Calculated properties

La2O7Si2 (P1), point defect Zr_La, 1a (0.31, 0.0, 0.49) / r2SCAN with HSE06 band edges (remark: further charges may be stable) / full width at half maximum of the emission band at 300 K for hole capture at charge 0: 0.70 eV
(0001)-oriented shandite Co3In2S2 surface, In-terminated, with S beneath and, on the other side, S-terminated, with Co3In beneath / DFT-r2SCAN / average surface formation energy: 0.80 J/m^2 / isotropic part of the mean tensile surface stress: 0.5 N/m
monoclinic ZrO2 (P21/c), N on O's site next to Nb on Zr's site / DFT-HSE06 / transition level ε(3+/0) measured from the VBM: 1.53 eV / transition level ε(3+/0) measured down from the CBM: 3.68 eV / transition level ε(0/1-) measured from the VBM: 4.24 eV / transition level ε(0/1-) measured down from the CBM: 0.97 eV / transition level ε(1-/2-) measured from the VBM: 4.79 eV / transition level ε(1-/2-) measured down from the CBM: 0.41 eV
AlCaFO4Si (C2/c), point defect S_F / r2SCAN with HSE06 band edges (remark: further charges may be stable) / transition level ε(3+/1+) measured from the VBM: 1.75 eV / transition level ε(3+/1+) measured down from the CBM: 5.51 eV / transition level ε(1+/0) measured from the VBM: 2.52 eV / transition level ε(1+/0) measured down from the CBM: 4.74 eV / transition level ε(0/1-) measured from the VBM: 2.91 eV / transition level ε(0/1-) measured down from the CBM: 4.36 eV
CaCuFS (P4/nmm), point defect V_S, at the allowed chemical potentials that minimize its formation energy / r2SCAN with HSE06 band edges (remark: further charges may be stable) / midgap formation energy: 2.28 eV
BeSnAsP (Cc), (010) surface, ending in P over Be / DFT-r2SCAN / surface energy per unit area: 0.9 J/m^2
Ag2CuPS4 (I-4), point defect V_Cu^0, Cu-rich growth conditions / DFT-r2SCAN / formation energy before relaxation: 0.97 eV
Ga2SbSe4 (P4/nnc), point defect V_Se, at the allowed chemical potentials that minimize its formation energy / r2SCAN+rVV10 with HSE06 band edges / formation energy in the +2 charge state with the Fermi level at the valence band maximum: 0.36 eV / formation energy in the +1 charge state with the Fermi level at the valence band maximum: 1.52 eV / formation energy in the 0 charge state with the Fermi level at the valence band maximum: 1.94 eV / formation energy in the -1 charge state with the Fermi level at the valence band maximum: 3.54 eV / formation energy in the -2 charge state with the Fermi level at the valence band maximum: 4.81 eV / formation energy in the -3 charge state with the Fermi level at the valence band maximum: 6.70 eV
(010)-oriented CuS2ScSeSn surface (Cmcm), Sn-terminated, with 2 S beneath, from the bulk band edges / DFT-r2SCAN / VBM depth below vacuum: 4.5 eV
Er2MgSe4 (Fd-3m), point defect Er_Mg, at the allowed chemical potentials that minimize its formation energy / r2SCAN+rVV10 with HSE06 band edges / midgap formation energy: -0.15 eV
O20Sn7Ti3 (Cmmm), point defect N_O, 4h position, fractional coordinates 0.19, 0, 0.5, optimal growth conditions for forming this defect / r2SCAN with HSE06 band edges / midgap formation energy: 2.76 eV
TlSbP2Se6 (P21), Se vacancy, site 2a at 0.09 0.7 0.23 / r2SCAN+rVV10 with HSE06 band edges (remark: further charges may be stable) / transition level ε(2+/1+) measured from the VBM: 0.22 eV / transition level ε(2+/1+) measured down from the CBM: 1.85 eV / transition level ε(1+/0) measured from the VBM: 0.25 eV / transition level ε(1+/0) measured down from the CBM: 1.83 eV
SrSeO3 (P21/c), Y on Sr's site / DFT-HSE06 / transition level ε(1+/1-) measured from the VBM: 3.65 eV / transition level ε(1+/1-) measured down from the CBM: 2.24 eV
zinc-blende AsB, interstitial H diffusion, q = -1 / DFT-HSE06 (remark: this method missed its lab check) / 3D migration barrier: 1.09 eV
(100)-oriented Al2Fe5Si surface (I4/mmm), Al2Fe5Si-terminated, with Al2Fe5Si beneath / DFT-r2SCAN / surface energy per unit area: 1.9 J/m^2
quartz (O2Si) (P3221), K_i–Mg_Si center / DFT-r2SCAN (remark: the host may rearrange around Mg_Si–K_i(+1); Mg_Si–K_i(+1) may not be converged; the host may rearrange around Mg_Si(0)) / binding energy (isolated defects minus complex) for Mg_Si^0 + K_i^1+ -> (Mg_Si–K_i)^1+: 1.53 eV
Cu2O4W (P-1), point defect H_i, at the allowed chemical potentials that minimize its formation energy / r2SCAN with HSE06 band edges / formation energy in the +1 charge state with the Fermi level at the valence band maximum: 0.10 eV / formation energy in the 0 charge state with the Fermi level at the valence band maximum: 1.53 eV / formation energy in the -1 charge state with the Fermi level at the valence band maximum: 3.14 eV
Zr3NiIr2GaAl2 (Amm2), (010) surface, ending in half a plane of Al over Ir / DFT-r2SCAN / WF: 4.3 eV
(101)-oriented C2Pa surface (I4/mmm), terminated by a half-occupied layer of Pa, with C beneath / DFT-r2SCAN / WF: 1.7 eV
(103)-oriented CoCu2O2S2Sr2 surface (I4/mmm), terminated by a half-occupied layer of OS2, with Cu beneath / DFT-r2SCAN / depth of empty surface states below the conduction band minimum: 0.31 eV / isotropic part of the surface stress tensor (positive for tension): 0.4 N/m
(100)-oriented Cu2O4Zn surface (Fd-3m), terminated by a half-occupied layer of Zn, with 2 O beneath / DFT-r2SCAN / WF: 5.9 eV
Cd5Te4S (R3m), (11-20) surface, ending in Cd5Te4S over Cd5Te4S / r2SCAN+rVV10 / surface energy per unit area: 0.3 J/m^2
cubic AsGa, V_Ga–As_Ga center / DFT-HSE06 (remark: As_Ga–v_Ga(+1) can rearrange into a lower defect; As_Ga–v_Ga can rearrange into a lower defect; v_Ga can rearrange into a lower defect) / binding energy (isolated defects minus complex) for As_Ga^2+ + V_Ga^1- -> (As_Ga–V_Ga)^1+: 0.97 eV
(11-20)-oriented AlCdGd3S7 surface (P63), Gd-terminated, with GdS3, S, Gd and S beneath, from the bulk band edges / DFT-r2SCAN / conduction band minimum below the vacuum level: 2.3 eV
NbVO4 (I41md), (310) surface, ending in 2 O over 2 O, NbV and 2 O, from the bulk band edges / r2SCAN+U / conduction band minimum below the vacuum level: 5.0 eV
(11-1)-oriented Al2Cu2S3Te surface (C2), CuAlTeS-terminated, with Cu beneath and, on the other side, Al-terminated, with 2 S beneath / DFT-r2SCAN / average surface formation energy: 0.52 J/m^2 / isotropic part of the mean tensile surface stress: 0.4 N/m
η-carbide-type Fe3Mo3N, dilute Sn dopant / DFT-r2SCAN (remark: it replaces Fe) / enthalpy of dissolution per solute atom at saturation: 0.37 eV / volume change ΔV: 7.3 Å³ per solute atom
TlSbP2S6 (P21), Se on S's site, site 2a at 0.17 0.41 0.52 / r2SCAN+rVV10 with HSE06 band edges (remark: further charges may be stable) / transition level ε(1+/0) measured from the VBM: 0.11 eV / transition level ε(1+/0) measured down from the CBM: 2.52 eV
Zr(Se0.9695O0.0305)2 (P-3m1), random solid solution / r2SCAN+rVV10 (remark: The cell didn't keep the structure that is given, since its atoms moved up to 0.9 Å from their sites, so its values are those of a distorted form) / cell volume per atom: 25 Å³/atom
Ca2GeB2O7 (P-421m), (101) surface, ending in O (out of BO3) over Ca, BO2 (out of BO3) and GeO, from the bulk band edges / DFT-r2SCAN / conduction band minimum below the vacuum level: 1.6 eV
FeSe2 (Pa-3), (111) surface, ending in half a plane of Fe over Se, from the bulk band edges / DFT-r2SCAN / conduction band minimum below the vacuum level: 5.2 eV
ordered Hf0.5Zr0.5O2 (Pc), Si_Hf–F_O center, ordered alloy phase / DFT-r2SCAN (remark: some electrons of F_O–Si_Hf(-2) may be the host's own; some electrons of F_O–Si_Hf(-3) may be the host's own) / transition level ε(2-/3-) measured from the VBM: 4.58 eV